rhombohedral AlLiSiO4 (space group R3, #146) / r²SCAN / formation enthalpy: -2.99 eV/atom [expt.: AlLiSiO4 (phase not stated): formation enthalpy = -2124.2 kJ/mol (298 K)]
LiTiCl4 (space group I-4m2) / r2SCAN+U / formation enthalpy: -1.88 eV/atom
orthorhombic TaNiSr4O8 (space group Cmmm, #65) / r2SCAN+U / formation enthalpy: -2.90 eV/atom
rhombohedral BiIn2Au3 (space group R-3m, #166) / r²SCAN / formation enthalpy: -0.18 eV/atom
rhombohedral SnLiN (space group R3m, #160) / vdW-DF-cx / formation enthalpy: -0.26 eV/atom
rhombohedral AuNa5As2 (space group R-3m, #166) / r2SCAN+rVV10 / formation enthalpy: -0.55 eV/atom
monoclinic BiNa2As (space group P2_1/c, #14) / r2SCAN+rVV10 / formation enthalpy: -0.41 eV/atom
rhombohedral UNi3O6 (space group R-3, #148) / r2SCAN+rVV10 / formation enthalpy: -1.99 eV/atom
hexagonal Tl2FeLu6 (space group P-62m, #189) / r²SCAN / formation enthalpy: -0.21 eV/atom
Rb5AuP2 (space group R-3m) / r2SCAN+rVV10 / formation enthalpy: -0.45 eV/atom
tetragonal CoAgCs2F6 (space group I4/mmm, #139) / r2SCAN+U / formation enthalpy: -2.40 eV/atom
tetragonal Fe2KSe2 (space group I4/mmm, #139) / PBEsol / formation enthalpy: -0.49 eV/atom